Simulation summary

According to DFT-HSE06, a phosphorus-on-indium antisite defect adjacent to a phosphorus-on-indium antisite defect in zinc-blende indium phosphide (charge -1, spin 1/2, about C1 symmetry, nucleus: P with 2 P at 2.23 to 2.24 Å, part of the defect and with the most spin) (remark: this charge is never the stable one; the isotropic part lacks core polarization) has a ³¹P HFC A_xx (principal value of smallest magnitude) of 441 MHz, a ³¹P A-tensor principal component of second-largest magnitude of 442 MHz and a largest-magnitude principal value of the ³¹P hyperfine tensor of 868 MHz.
At the DFT-r2SCAN level, an O atom (bonded to 1 In and 3 Zn; 3.92 Å from the defect) at an O vacancy with one H 4.6 Å away (charge -1; as H on metal; the missing O was bonded to 3 In and 1 Zn; the metals nearest to the vacant site are In at 1.7 Å, In at 2.3 Å, In at 2.5 Å, In at 2.5 Å and Zn at 3.5 Å) in amorphous indium-zinc oxide (1:1 In:Zn) (remark: not checked against measurements; a learned potential made the glass; it may ionize in a larger cell; metals trap two of the electrons, and in HSE06 such forms are almost never as stable as charge +1; without the cell's charged background, about 0.2 eV higher per unit of positive charge; with the core hole its sign may differ) shows an initial-state O 1s core-level binding energy shift relative to the O average in the defect-free film of -0.44 eV and a ΔE_B(O 1s, initial state) with respect to the same site in the defect-free cell of -0.05 eV.
At the PBEsol on HSE06 geometries level, a fluorine atom occupying an oxygen lattice site adjacent to an aluminum atom occupying a titanium lattice site in rutile titanium dioxide (charge +1, spin 1/2, about C1 symmetry, nucleus: O with 1 Al at 1.94 Å and 2 Ti at 2.16 to 2.17 Å, with the most spin) shows an isotropic part of the ¹⁷O hyperfine tensor of -22.5 MHz, a ¹⁷O dipolar hyperfine coupling T (A∥ = a_iso + 2T) of -81.4 MHz, a nuclear quadrupole coupling constant of ¹⁷O of -7.42 MHz and a local spin population from Voronoi analysis of 0.562 electrons.
According to PBEsol + Landauer transport, the CsCl-type IrAl(110) / O (15.8 atoms/nm²) / CsCl-type IrAl(110) stack (from bottom to top, no twist between close-packed directions) (remark: the same calculation in r2SCAN missed its lab check on sharp joins of pure metals; an idealized interface; a lower structure may exist) has a resistance-area product of 118 fΩ m², a mean electron reflection probability of 97.4 % and a ballistic Landauer conductance per unit area of 0.008243 ×10¹⁵ S/m².
At the optB88-vdW//rev-vdW-DF2 level, the reaction CF3C(O)2CHC(CF3)O* → hfac* + O* on Rh(100) (hfac: hexafluoroacetylacetonate) (remark: not checked against measurements) shows a reaction energy for separately adsorbed reactants and products of -0.66 eV.
According to r2SCAN ΔSCF on HSE06 geometries, an O atom (bonded to 3 Al at 1.77 to 1.86 Å; 2.4 Å from the defect's centre; 2.9 Å into the amorphous Al2O3 from the interface) at an O vacancy (charge -2; 5.2 Å into the amorphous Al2O3 from the interface) in a stack of amorphous SiO2 capped with amorphous Al2O3 (remark: atoms' shifts narrowly missed their lab check; one small model of the interface) has an O 1s core-level shift relative to the same atom in the defect-free structure of -0.82 eV.
According to DFT-r2SCAN, an O atom (neighbours Ga at 1.85 Å (which has 5 O), Ga at 1.90 Å (5 O), Ga at 1.94 Å (4 O); 2.62 Å from the defect) at interstitial H (charge -1; as H on metal; nearest metals Ga at 1.7 Å, Ga at 1.8 Å, Ga at 2.6 Å, Ga at 2.9 Å and Ga at 3.2 Å) in am-Ga2O3 (remark: not checked against measurements; a learned potential made the glass; usually not the lowest form at this charge; without the cell's charged background, about 0.2 eV higher per unit of positive charge; with the core hole its sign may differ) has an initial-state O 1s core-level binding energy shift relative to the O average in the defect-free film of -0.57 eV and a ΔE_B(O 1s, initial state) with respect to the same site in the defect-free cell of -1.37 eV.
According to DFT-r2SCAN, W substituting for Ti at the coherent interface of C54 TiSi2(001) with O-terminated α-quartz SiO2(0001) (substituting for Ti 1.3 Å from the interface plane, one solute atom per 0.59 nm², matched at 1:1 surface cells, rotated by 0.1°, SiO2 strained by -2.9% and -3.4%, with a the shortest axis and c the longest) (remark: not checked against measurements; an idealized interface, with no sites tried inside the SiO2) has an energy change on moving the solute from a substitutional site in bulk TiSi2 to the segregation site of 0.41 eV.
According to PW6B95-D3(BJ)//ωB97X-D3(BJ), the gas-phase abstraction MoH2(EtCp)2 + H → MoH2(cyclo[C(CH2CH2)CHCHCHCH])(EtCp) + H2 (remark: the same calculation in ωB97M-V missed its lab check on transition metals' reaction enthalpies) has an enthalpy change of the reaction at 298 K of -10.1 kJ mol⁻¹.
At the rev-vdW-DF2//r2SCAN+rVV10 level, the ligand transfer F* + SiCl3(CH3) → Cl* + SiFCl2(CH3), which hands Cl to a top Zr atom (originally bonded to 5 F and 3 O) on surface-fluorinated monoclinic ZrO2(-111) (F coverage: 18.0 atoms/nm²) (A = 1.33 nm² per surface cell) (remark: r2SCAN+rVV10 missed its lab check on barriers; a higher saddle may lie on the way; the starting site has a lower form; the surface is metastable, as it has a lower form) shows a forward activation barrier starting from the adsorbed reactant of 0.95 eV, a transition-state energy relative to the separated reactants of 0.55 eV, a reverse barrier from the adsorbed products of 0.54 eV and a maximum energy climb along the path through desorption, from any state to a later one of 0.95 eV.
At the rev-vdW-DF2//r2SCAN+rVV10 level, the reaction SnI* + F* + HI(g) → SnI2* + HF(g) at a top Sn atom (originally bonded to 6 F) on (001) facet of SnF4 (A = 1.65 nm² per surface cell) (remark: not checked against measurements; a state may be metastable) shows a ligand uptake energy (negative = exothermic) of 0.50 eV.
According to r2SCAN+rVV10, the etch step (*O)2(*S)SiF + H(g) → (*O)2SiHF + *S• (H• breaking the Si-S back bond, from the Si side; S in place of one of the site's O neighbours) on low-cristobalite SiO2(101) carrying 4.9 single silanol (≡Si–OH) sites per nm² (1.63 nm² slab model) has a Si-H distance at the transition state (a bond that the reaction forms) of 1.54 Å and a scissile Si–S bond length in the transition structure of 2.58 angstrom.